DFT results

Q: What does HSE06+D3 give for CaSb2F12 in P-1?
A: The theoretical E$_{gap}$ is 7.39 eV.

Q: What does MS-PBEl give for Ir$_{5}$Mo(110) in No. 12 (film 10.4 angstroms in thickness) (remark: doubtful: it includes the strain energy of another functional's geometry)?
A: The surface energy is 3.45 J m⁻².